Calculated properties

harmonic transition-state theory on RPBE//rev-vdW-DF2 predicts that SiIOC(CH<sub>3</sub>)(CHC(CH<sub>3</sub>)(O))* → SiOC(CH<sub>3</sub>)(CHC(CH<sub>3</sub>)(O))* + I* on Ni/Si-terminated NiSi(111) has a log10 of the forward rate constant in s⁻¹ at 200 °C of 7.3, a log10 of the forward rate constant in s⁻¹ at 300 °C of 8.3 and a log10 of the forward rate constant in s⁻¹ at 400 °C of 8.9.
harmonic transition-state theory on rev-vdW-DF2 gives NH<sub>3</sub>* → NH<sub>2</sub>* + H* on Rh(111) precovered with 3.0 CH<sub>2</sub>CHCH<sub>2</sub>/nm² (1.01 nm² cell) (remark: this method missed its lab check on clean surfaces' barriers) a log10 of the forward rate constant in s⁻¹ at 200 °C of 3.5, a log10 of the forward rate constant in s⁻¹ at 300 °C of 5.3, a log10 of the forward rate constant in s⁻¹ at 400 °C of 6.6, a log₁₀(k_−1/s⁻¹), reverse step, per site with θ = 1 for each reacting adsorbate, T = 300 °C of 4.1 and a log₁₀ of the reaction probability per gas-surface collision at 300 °C, without blocking by the layer of -5.1.
harmonic transition-state theory on r2SCAN+rVV10//rev-vdW-DF2 gives the dissociation of adsorbed PF<sub>2</sub> into adsorbed PF and F on the Co/Si-terminated CoSi(100) surface (remark: the same calculation in rev-vdW-DF2 missed its lab check on barriers; the slab's lower magnetic state isn't used) a log10 of the forward rate constant in s⁻¹ at 200 °C of 7.2, a log10 of the forward rate constant in s⁻¹ at 300 °C of 8.3, a log10 of the forward rate constant in s⁻¹ at 400 °C of 9.0 and a log₁₀(k_−1/s⁻¹), reverse step, per site with θ = 1 for each reacting adsorbate, T = 300 °C of 5.0.
harmonic transition-state theory on rev-vdW-DF2 gives the reaction CHCHCH(O)CHCCC* + O* → CCHCH(O)CHCCC* + OH* on the Ru(10-11) surface (remark: this method missed its lab check on barriers; a much lower path may exist) a common logarithm of the rate constant of the forward reaction in s⁻¹ per site, at 200 °C and unit coverages of -3.6, a common logarithm of the rate constant of the forward reaction in s⁻¹ per site, at 300 °C and unit coverages of -0.6, a common logarithm of the rate constant of the forward reaction in s⁻¹ per site, at 400 °C and unit coverages of 1.5 and a log₁₀(k_−1/s⁻¹), reverse step, per site with θ = 1 for each reacting adsorbate, T = 300 °C of -2.1.
harmonic transition-state theory on optB88-vdW//rev-vdW-DF2 predicts that the reaction CH<sub>3</sub>CO* + O* → CH<sub>2</sub>CO* + OH* on the Mo(110) surface (remark: the same calculation in rev-vdW-DF2 missed its lab check on barriers) has a common logarithm of the rate constant of the forward reaction in s⁻¹ per site, at 200 °C and unit coverages of -2.3, a common logarithm of the rate constant of the forward reaction in s⁻¹ per site, at 300 °C and unit coverages of 0.3, a common logarithm of the rate constant of the forward reaction in s⁻¹ per site, at 400 °C and unit coverages of 2.0 and a log₁₀(k_−1/s⁻¹), reverse step, per site with θ = 1 for each reacting adsorbate, T = 300 °C of 8.7.
harmonic transition-state theory on optB88-vdW//rev-vdW-DF2 gives the surface reaction Al(CH<sub>3</sub>O)(CH<sub>3</sub>)<sub>2</sub>_ads → Al(CH<sub>3</sub>)<sub>2</sub>_ads + CH<sub>3</sub>O_ads on Al<sub>3</sub>Ta(110), Al termination (remark: the same calculation in rev-vdW-DF2 missed its lab check on barriers) a log10 of the forward rate constant in s⁻¹ at 200 °C of 4.2, a log10 of the forward rate constant in s⁻¹ at 300 °C of 5.7, a log10 of the forward rate constant in s⁻¹ at 400 °C of 6.7, a log₁₀(k_−1/s⁻¹), reverse step, per site with θ = 1 for each reacting adsorbate, T = 300 °C of 9.9 and a log10 of the probability of reaction per surface impingement from the gas at 300 °C of 0.0.
harmonic transition-state theory on rev-vdW-DF2 gives the reaction CH3CH2OH* + Cl* → CH3CH2O* + HCl* on Cu(111) (remark: this method missed its lab check on barriers; a lower minimum lies just before the saddle) a common logarithm of the rate constant of the forward reaction in s⁻¹ per site, at 200 °C and unit coverages of 2.3, a common logarithm of the rate constant of the forward reaction in s⁻¹ per site, at 300 °C and unit coverages of 4.1 and a common logarithm of the rate constant of the forward reaction in s⁻¹ per site, at 400 °C and unit coverages of 5.4.
harmonic transition-state theory on rev-vdW-DF2 predicts that the reaction SiCH3* → CH3* + Si* on Si-terminated CoSi2(111) precovered with 16.1 Si per nm² (1.12 nm² cell) (remark: this method missed its lab check on clean surfaces' barriers) has a log10 of the forward rate constant in s⁻¹ at 200 °C of -5.4, a log10 of the forward rate constant in s⁻¹ at 300 °C of -2.1, a log10 of the forward rate constant in s⁻¹ at 400 °C of 0.2 and a log₁₀(k_−1/s⁻¹), reverse step, per site with θ = 1 for each reacting adsorbate, T = 300 °C of -5.0.
harmonic transition-state theory on RPBE//rev-vdW-DF2 gives the reaction Ti(NH2)F* → Ti(NH2)* + F* on N/Ti-terminated TiN(100) a log10 of the forward rate constant in s⁻¹ at 200 °C of -2.9, a log10 of the forward rate constant in s⁻¹ at 300 °C of 0.1, a log10 of the forward rate constant in s⁻¹ at 400 °C of 2.2 and a log₁₀(k_−1/s⁻¹), reverse step, per site with θ = 1 for each reacting adsorbate, T = 300 °C of 12.6.
harmonic transition-state theory on optB88-vdW//rev-vdW-DF2 predicts that the surface reaction chain-C6(ads) → CCCC(ads) + C2(ads) on the Al-terminated (110) surface of Al<sub>3</sub>Ti (chain-C6: a chain of bare carbon atoms) (remark: the same calculation in rev-vdW-DF2 missed its lab check on barriers) has a log10 of the forward rate constant in s⁻¹ at 200 °C of 3.0, a log10 of the forward rate constant in s⁻¹ at 300 °C of 4.6, a log10 of the forward rate constant in s⁻¹ at 400 °C of 5.8 and a log₁₀(k_−1/s⁻¹), reverse step, per site with θ = 1 for each reacting adsorbate, T = 300 °C of 6.9.
harmonic transition-state theory on RPBE//rev-vdW-DF2 predicts that breakdown of CCHCHCHCCHC already adsorbed on nickel (111) into CCHCHCHC* and CHC* has a log10 of the forward rate constant in s⁻¹ at 200 °C of 7.4, a log10 of the forward rate constant in s⁻¹ at 300 °C of 8.5, a log10 of the forward rate constant in s⁻¹ at 400 °C of 9.3 and a log₁₀(k_−1/s⁻¹), reverse step, per site with θ = 1 for each reacting adsorbate, T = 300 °C of 2.5.
harmonic transition-state theory on r2SCAN+rVV10//rev-vdW-DF2 gives the surface reaction MoO(OH)(ads) + H(ads) → MoO(ads) + H<sub>2</sub>O(ads) on Mo/N-terminated β-Mo<sub>2</sub>N(001) (remark: the same calculation in rev-vdW-DF2 missed its lab check on barriers; the program warned about an electronic state; the saddle is only one stage's, and another may be higher; DFT didn't follow the whole path) a common logarithm of the rate constant of the forward reaction in s⁻¹ per site, at 200 °C and unit coverages of -12.3, a common logarithm of the rate constant of the forward reaction in s⁻¹ per site, at 300 °C and unit coverages of -7.8, a common logarithm of the rate constant of the forward reaction in s⁻¹ per site, at 400 °C and unit coverages of -4.7 and a log₁₀(k_−1/s⁻¹), reverse step, per site with θ = 1 for each reacting adsorbate, T = 300 °C of 11.4.
harmonic transition-state theory on r2SCAN+rVV10//rev-vdW-DF2 gives Ir(c-CCHCHCHCH)(C<sub>2</sub>H<sub>4</sub>)<sub>2</sub>* → Ir(C<sub>2</sub>H<sub>4</sub>)<sub>2</sub>* + c-CCHCHCHCH* on Ir(211) (remark: the same calculation in rev-vdW-DF2 missed its lab check on barriers; the barrier may be too low, as DFT didn't follow the whole path) a log10 of the forward rate constant in s⁻¹ at 200 °C of 5.4, a log10 of the forward rate constant in s⁻¹ at 300 °C of 6.6, a log10 of the forward rate constant in s⁻¹ at 400 °C of 7.5 and a log₁₀(k_−1/s⁻¹), reverse step, per site with θ = 1 for each reacting adsorbate, T = 300 °C of 5.6.
harmonic transition-state theory on RPBE//rev-vdW-DF2 gives surface decomposition of SiI<sub>3</sub>CH<sub>2</sub>CHCH<sub>2</sub>* to SiI<sub>2</sub>CH<sub>2</sub>CHCH<sub>2</sub>* + I* on the Si termination of NiSi<sub>2</sub>(111) (remark: the reactant is unbound in this method, so this means little) a log10 of the forward rate constant in s⁻¹ at 200 °C of 5.4, a log10 of the forward rate constant in s⁻¹ at 300 °C of 6.7 and a log10 of the forward rate constant in s⁻¹ at 400 °C of 7.6.
harmonic transition-state theory on RPBE//rev-vdW-DF2 gives surface decomposition of CH<sub>2</sub>CC* to CHCC* + H* on the Al termination of RuAl(100) a log10 of the forward rate constant in s⁻¹ at 200 °C of 0.4, a log10 of the forward rate constant in s⁻¹ at 300 °C of 2.8, a log10 of the forward rate constant in s⁻¹ at 400 °C of 4.4 and a log₁₀(k_−1/s⁻¹), reverse step, per site with θ = 1 for each reacting adsorbate, T = 300 °C of 3.7.
harmonic transition-state theory on rev-vdW-DF2 gives the elementary step PH<sub>3</sub>* + * → PH<sub>2</sub>* + H* on tetragonal MoSi<sub>2</sub>(112) with Si termination (remark: this method missed its lab check on barriers; the saddle has no imaginary mode on a rigid slab) a log10 of the forward rate constant in s⁻¹ at 200 °C of 10.0, a log10 of the forward rate constant in s⁻¹ at 300 °C of 10.2, a log10 of the forward rate constant in s⁻¹ at 400 °C of 10.3, a log₁₀(k_−1/s⁻¹), reverse step, per site with θ = 1 for each reacting adsorbate, T = 300 °C of 2.8 and a log10 of the probability of reaction per surface impingement from the gas at 300 °C of -0.4.
harmonic transition-state theory on RPBE//rev-vdW-DF2 predicts that the reaction SiClF* → SiF* + Cl* on Si-terminated tetragonal WSi2(112) has a log10 of the forward rate constant in s⁻¹ at 200 °C of 8.9, a log10 of the forward rate constant in s⁻¹ at 300 °C of 9.5 and a log10 of the forward rate constant in s⁻¹ at 400 °C of 10.0.
harmonic transition-state theory on r2SCAN+rVV10//rev-vdW-DF2 gives breakdown of CCHCHCCHC already adsorbed on cobalt (0001) into CCHCHC* and CHC* (remark: the same calculation in rev-vdW-DF2 missed its lab check on barriers; its magnetic state may differ from rev-vdW-DF2's; the saddle has no imaginary mode on a rigid slab; the barrier may be too low, as DFT didn't follow the whole path) a log10 of the forward rate constant in s⁻¹ at 200 °C of 3.6, a log10 of the forward rate constant in s⁻¹ at 300 °C of 5.4, a log10 of the forward rate constant in s⁻¹ at 400 °C of 6.6 and a log₁₀(k_−1/s⁻¹), reverse step, per site with θ = 1 for each reacting adsorbate, T = 300 °C of 4.0.
harmonic transition-state theory on RPBE//rev-vdW-DF2 predicts that the reaction CNH* → NH* + C* on Al/Ir-terminated IrAl(110) has a log10 of the forward rate constant in s⁻¹ at 200 °C of -13.1, a log10 of the forward rate constant in s⁻¹ at 300 °C of -8.8, a log10 of the forward rate constant in s⁻¹ at 400 °C of -5.8 and a log₁₀(k_−1/s⁻¹), reverse step, per site with θ = 1 for each reacting adsorbate, T = 300 °C of 4.7.
harmonic transition-state theory on r2SCAN+rVV10//rev-vdW-DF2 gives SiBr<sub>2</sub>Cl(ads) → SiBrCl(ads) + Br(ads) on Si-terminated C54-phase TiSi<sub>2</sub>(111) (remark: the same calculation in rev-vdW-DF2 missed its lab check on barriers) a log10 of the forward rate constant in s⁻¹ at 200 °C of 11.1, a log10 of the forward rate constant in s⁻¹ at 300 °C of 11.4, a log10 of the forward rate constant in s⁻¹ at 400 °C of 11.5 and a log₁₀(k_−1/s⁻¹), reverse step, per site with θ = 1 for each reacting adsorbate, T = 300 °C of 10.5.
harmonic transition-state theory on RPBE//rev-vdW-DF2 gives the dissociation of SiClI* into SiCl* and I* on the Si-terminated TiSi(210) surface (lattice parameters b < c < a) a log10 of the forward rate constant in s⁻¹ at 200 °C of 11.0, a log10 of the forward rate constant in s⁻¹ at 300 °C of 11.3, a log10 of the forward rate constant in s⁻¹ at 400 °C of 11.5 and a log₁₀(k_−1/s⁻¹), reverse step, per site with θ = 1 for each reacting adsorbate, T = 300 °C of 12.6.
harmonic transition-state theory on rev-vdW-DF2 gives the N(CH<sub>3</sub>)<sub>2</sub> detachment step on Al–Rh-terminated RhAl(110) (Al(N(CH<sub>3</sub>)<sub>2</sub>)2(acac)* → Al(N(CH<sub>3</sub>)<sub>2</sub>)(acac)* + N(CH<sub>3</sub>)<sub>2</sub>*) (acac: acetylacetonate) (remark: this method missed its lab check on barriers) a log10 of the forward rate constant in s⁻¹ at 200 °C of 10.3, a log10 of the forward rate constant in s⁻¹ at 300 °C of 11.1, a log10 of the forward rate constant in s⁻¹ at 400 °C of 11.6, a log₁₀(k_−1/s⁻¹), reverse step, per site with θ = 1 for each reacting adsorbate, T = 300 °C of 5.7 and a log10 of the probability of reaction per surface impingement from the gas at 300 °C of 0.0.
harmonic transition-state theory on RPBE//rev-vdW-DF2 predicts that PF* ⟶ F* + P* at the Si-terminated RhSi(011) surface (MnP structure, lattice constants b < a < c) has a log10 of the forward rate constant in s⁻¹ at 200 °C of 7.5, a log10 of the forward rate constant in s⁻¹ at 300 °C of 8.4, a log10 of the forward rate constant in s⁻¹ at 400 °C of 9.0 and a log₁₀(k_−1/s⁻¹), reverse step, per site with θ = 1 for each reacting adsorbate, T = 300 °C of -2.5.
harmonic transition-state theory on RPBE//rev-vdW-DF2 gives the loss of one Cl from adsorbed cyclopentadienyltitanium trichloride to AlCl2* producing CpTiCl2* and AlCl3* on Al-terminated γ-TiAl(110) (remark: may include the slab's own magnetism; the program warned about an electronic state; the saddle is only one stage's, and another may be higher; a lower minimum lies just before the saddle; DFT didn't follow the whole path) a common logarithm of the rate constant of the forward reaction in s⁻¹ per site, at 200 °C and unit coverages of 8.7, a common logarithm of the rate constant of the forward reaction in s⁻¹ per site, at 300 °C and unit coverages of 9.3 and a common logarithm of the rate constant of the forward reaction in s⁻¹ per site, at 400 °C and unit coverages of 9.7.
harmonic transition-state theory on rev-vdW-DF2 gives the reaction SiC* → C* + Si* on Al-terminated θ-CuAl2(001) (remark: this method missed its lab check on barriers; the saddle has no imaginary mode on a rigid slab) a log10 of the forward rate constant in s⁻¹ at 200 °C of 7.0, a log10 of the forward rate constant in s⁻¹ at 300 °C of 7.9, a log10 of the forward rate constant in s⁻¹ at 400 °C of 8.6 and a log₁₀(k_−1/s⁻¹), reverse step, per site with θ = 1 for each reacting adsorbate, T = 300 °C of 4.7.
harmonic transition-state theory on rev-vdW-DF2 predicts that the reaction CpH* → (Cp)* + H* on Ru/Si-terminated CsCl-type RuSi(110) (remark: this method missed its lab check on barriers) has a log10 of the forward rate constant in s⁻¹ at 200 °C of 4.0, a log10 of the forward rate constant in s⁻¹ at 300 °C of 5.7, a log10 of the forward rate constant in s⁻¹ at 400 °C of 7.0, a log₁₀(k_−1/s⁻¹), reverse step, per site with θ = 1 for each reacting adsorbate, T = 300 °C of 6.8 and a log10 of the probability of reaction per surface impingement from the gas at 300 °C of -0.7.
harmonic transition-state theory on rev-vdW-DF2 predicts that the reaction Al(MeCp)* → Al* + (MeCp)* on Al/Sc-terminated Al3Sc(111) (remark: this method missed its lab check on barriers; DFT didn't follow the whole path) has a log10 of the forward rate constant in s⁻¹ at 200 °C of 8.1, a log10 of the forward rate constant in s⁻¹ at 300 °C of 8.7, a log10 of the forward rate constant in s⁻¹ at 400 °C of 9.2, a log₁₀(k_−1/s⁻¹), reverse step, per site with θ = 1 for each reacting adsorbate, T = 300 °C of 5.4 and a log10 of the probability of reaction per surface impingement from the gas at 300 °C of 0.0.
harmonic transition-state theory on optB88-vdW//rev-vdW-DF2 gives the bimolecular surface reaction of AlH3Cl and WO2Cl adsorbates to WHO2Cl and AlH2Cl adsorbates on the (110) face of tungsten (remark: the same calculation in rev-vdW-DF2 missed its lab check on barriers) a common logarithm of the rate constant of the forward reaction in s⁻¹ per site, at 200 °C and unit coverages of 7.1, a common logarithm of the rate constant of the forward reaction in s⁻¹ per site, at 300 °C and unit coverages of 8.0, a common logarithm of the rate constant of the forward reaction in s⁻¹ per site, at 400 °C and unit coverages of 8.6 and a log₁₀(k_−1/s⁻¹), reverse step, per site with θ = 1 for each reacting adsorbate, T = 300 °C of 10.6.
harmonic transition-state theory on r2SCAN+rVV10//rev-vdW-DF2 predicts that cyclo[CH<sub>2</sub>CH<sub>2</sub>CH<sub>2</sub>CH<sub>2</sub>CH]* → cyclo[CH<sub>2</sub>CH<sub>2</sub>CH<sub>2</sub>CHCH]* + H* on the Si-terminated (110) surface of Mo<sub>3</sub>Si (remark: the same calculation in rev-vdW-DF2 missed its lab check on barriers) has a log10 of the forward rate constant in s⁻¹ at 200 °C of 1.7, a log10 of the forward rate constant in s⁻¹ at 300 °C of 3.6, a log10 of the forward rate constant in s⁻¹ at 400 °C of 5.0 and a log₁₀(k_−1/s⁻¹), reverse step, per site with θ = 1 for each reacting adsorbate, T = 300 °C of 9.4.